Calculated properties

Hf at the Σ11 (332)[1-10] symmetric tilt grain boundary in bcc Mo, most open Mo substitutional site, solute coverage 1/0.93 nm⁻²
functional: r2SCAN meta-GGA
remark: this method missed its lab check
ΔE_seg (bulk Mo substitutional reference, negative = exothermic segregation): -0.61 eV

wurtzite aluminium nitride [No. 186], complex of zirconium substituting for aluminum and oxygen substituting for nitrogen, charge +1, spin 1/2, about Cs symmetry, nucleus: Al with 4 N at 1.87 to 1.90 Å, 3.3 Å from the atom with the most spin
functional: HSE06 hybrid DFT
remark: the isotropic part lacks core polarization
smallest-magnitude principal component of A(²⁷Al): 17.5 MHz
principal ²⁷Al hyperfine coupling of second-largest magnitude: 18.2 MHz
²⁷Al principal hyperfine constant Aii (largest in magnitude): 22.3 MHz

bare wurtzite ZnO(10-10), ligand transfer O* + GeF4 → O-GeF3* + F*, which hands F to a top Zn atom (originally bonded to 3 O), 1.34 nm² cell
functional: transition-state theory on HSE06-D3(BJ)//r²SCAN+rVV10
remark: not checked against measurements; a higher saddle may lie on the way; the saddle covers only a later part of the step
log10 k_ads→TS (s⁻¹) at 150 °C, adsorbed state as reactant: 1.7
log10 k_ads→TS (s⁻¹) at 250 °C, adsorbed state as reactant: 3.7
log10 k_ads→TS (s⁻¹) at 350 °C, adsorbed state as reactant: 5.0

WCl5* + AlH3Cl* → WHCl5* + AlH2Cl* on W(110)
functional: harmonic transition-state theory on rev-vdW-DF2
remark: this method missed its lab check on barriers; a pose with a barely broken bond is lower; the path's real top is probably higher; only an estimate, as no saddle converged
common logarithm of the rate constant of the back reaction in s⁻¹ per site, at 300 °C and unit coverages: 13.1

carbon [No. 227], complex of a substitutional oxygen impurity and a substitutional beryllium impurity, spin state with total moment 0 μB for defect charge 0 and 1 μB for defect charge -1
functional: HSE06 hybrid DFT
remark: such energies were too low in their lab check
vertical emission energy for radiative capture of an electron by the defect in charge state 0: 1.68 eV
vertical optical transition energy for electron ionization at q = -1: 3.75 eV
vertical emission energy for radiative capture of a hole by the defect in charge state -1: 1.55 eV
E_abs for hole photoemission to the valence band from q = 0 (vertical): 3.61 eV

aqueous-phase scission of the germanium–oxygen bond in Ge(SiH3)3-OH (a molecular model for SiGe) by HF, microsolvated by 3 additional H2O, c(etchant) = 1 mol/L, direct path without an adduct
functional: ωB97M-V/SMD//B3LYP-D4
remark: this method missed its lab check
gas-phase electronic energy component of the Gibbs free energy of activation at 25 °C: 59.2 kJ/mol
continuum solvation term of the activation Gibbs energy ΔG‡ at 25 °C: -39.9 kJ/mol
ZPE contribution to ΔG‡ at 25 °C: -0.9 kJ/mol
thermal enthalpy component of the free energy barrier at 25 °C: -2.1 kJ/mol
activation entropy term −TΔS‡ at 25 °C: 54.1 kJ/mol

Pd_2 cluster on a 1T-PtSe2 monolayer, lowest-energy geometry found, no chemical reaction with the support
functional: HSE06+D3(BJ)//r²SCAN+rVV10
remark: the same calculation in r2SCAN+rVV10 missed its lab check; rests on an intact structure that is metastable against reacting with the surface
island binding energy per atom with respect to well-separated adatoms (> 0 if bound): 0.08 eV
detachment energy of one atom to an isolated adatom: 0.17 eV
binding energy per atom relative to free atoms (positive = bound): 2.40 eV

Rh(Me-amd)(CO)2 adsorbed on Rh(111) precovered with 10.2 H per nm², 1.57 nm² cell, Me-amd: N,N'-dimethylacetamidinate
functional: r²SCAN+rVV10//rev-vdW-DF2
remark: the same calculation in rev-vdW-DF2 missed its lab check on clean surfaces; a ligand is bound by another atom than usual; the slab's lower magnetic state isn't used
adsorption energy (negative values indicate binding): -3.94 eV
ΔE_ads relative to the clean surface (positive = weaker adsorption): 0.28 eV

amorphous InGaZnO4 surface with OH at an areal density of 6.9 nm⁻², surface O atom (bonded to H and 2 Zn, and to Pt of the adsorbate; donating an H bond to O; 0.1 Å below the adsorbate-free surface's top heavy atom) beside intact adsorbed Pt(MeCp)Me3, 0.86 nm⁻² coverage
functional: PBEsol ΔSCF on r²SCAN+rVV10 geometries
remark: its lab check passed, but had no case like this; one small patch, and a learned potential made the glass; the surface is metastable, as it has a lower form; partly dissociated, with a bond stretched by over 18%; a bond of the surface opens
EB(O 1s) (adsorbate-free surface E_vac = 0, calibrated to one experimental line): 536.32 eV
XPS chemical shift of O 1s from the substrate component: 1.68 eV

NbF4I + HI → NbF3I2 + HF (gas-phase protonolysis)
functional: transition-state theory with Eckart tunneling on ωB97M-V//ωB97X-D3(BJ)
remark: this method missed its lab check on rates
log10(k∞/k_coll) at 100 °C: -10.7
log10(k∞/k_coll) at 200 °C: -9.4
log10(k∞/k_coll) at 300 °C: -8.5
log10(k∞/k_coll) at 400 °C: -7.8

bare (-111) surface of monoclinic ZrO2, F atom (in F3S; bonded to S, and to Zr of the surface; F-S 1.86 Å, F-surface Zr 2.29 Å) of reacted SF4 (split into F3S (on O and Zr) and F (on Zr)), 0.75 nm⁻² coverage
functional: r²SCAN ΔSCF on r²SCAN+rVV10 geometries
remark: its lab check passed, but had no case like this; other products may be lower
EB(F 1s) (adsorbate-free surface E_vac = 0, calibrated to one experimental line): 690.48 eV

rutile titanium(IV) oxide [No. 136], osmium substituting for titanium, spin state with total moment 2 μB for defect charge 0 and 1 μB for defect charge -1
functional: DD-r²SCAN
remark: the carrier changes its orbital on the way; depends on the cell's size; from an extrapolated curve; such barriers missed their lab check, and real ones can be far lower
classical activation energy for electron capture at charge 0, from the CC diagram: 0.00 eV

dizinc stannate [No. 91], indium substituting for tin
functional: r²SCAN with HSE06 band edges
remark: this method missed its lab check
most positive thermodynamically stable charge state: 1 e
lowest value of q among the stable charge states: -1 e

rhombohedral dibismuth tritelluride, oxygen substituting for tellurium, Wyckoff position 6c, coordinated by 3 Bi and 2 Te at 3.36 Å on average
functional: HSE06 hybrid DFT
remark: a charge may not be stable; this method missed its lab check
most positive thermodynamically stable charge state: 2 e
lowest value of q among the stable charge states: 0.00 e

β-gallium sesquioxide [No. 12], complex of a vacant oxygen site and calcium substituting for gallium, charge 0, spin 1/2, on the O site with 3 Ga at a mean 1.91 Å and the Ga site with 6 O at a mean 2.00 Å, about C1 symmetry, nucleus: O with 4 Ga at 1.86 to 2.07 Å, 1.86 Å from the atom with the most spin
functional: PBEsol on HSE06 geometries
remark: this charge is never the stable one
isotropic hyperfine interaction with the oxygen-17 nucleus: -34.6 MHz
¹⁷O dipolar hyperfine coupling T (A∥ = a_iso + 2T): -6.68 MHz
nuclear quadrupole coupling constant of ¹⁷O: -2.62 MHz
spin-up minus spin-down electron count in the atom's Voronoi cell: 0.043 electrons

Mo monomer on Ru(0001) with a quarter of the first-layer atoms replaced by Mg
functional: transition-state theory on PBEsol
remark: not checked against measurements; the added element's arrangement is assumed
hopping rate per path in the easiest direction at 250 °C: 1e-11 s⁻¹